Calculated properties

[PBEsol] Cd3Hg2SeTe4 (I-4m2, no. 119): bulk elastic modulus = 43 GPa
[MACE-MPA-0 (machine-learned potential)] beryllium zinc cadmium selenide (BeZn2CdSe4) (P-42m, no. 111): bulk elastic modulus = 57 GPa
[GAM] platinum nickel silicide (PtNiSi) (P42/mmc, no. 131): bulk elastic modulus = 185 GPa
[PBEsol] InCrO2 (R-3m): bulk elastic modulus = 135 GPa
[SevenNet-l3i5 (machine-learned potential)] RbKTl2Ag4Te4 (C2/m, no. 12): bulk elastic modulus = 20 GPa
[PET-MAD-S 1.6 (machine-learned potential)] tungsten iridium oxide (WIr3O8) (R-3, no. 148): bulk elastic modulus = 260 GPa
[PBEsol] intermetallic Li2MgZnBi2 (P-4m2, no. 115): bulk elastic modulus = 36 GPa
[HSE06] intermetallic Ag3Cu (Pmm2, no. 25): bulk elastic modulus = 94 GPa